Simulation summary

Si on the P site in a sheet of GeP (on 1 of 24 sublattice sites) was studied in GGA-PBEsol (remark: doubtful: a missing or small moment may come from starting with too little spin, or none), where its substitution energy equals 1.4 eV.

When undoped SiO2 (quartz, P3121) is measured, the band gap is 9.0 eV (approximate). Within LDA, Bi on the Si site (site 1 of 2) in SiO₂ (space group Ibam) (on 1 of 12 sublattice sites) is found to have a theoretical largest gap near EF of 3.807 eV and a theoretical occupied-unoccupied gap of 0.418 eV.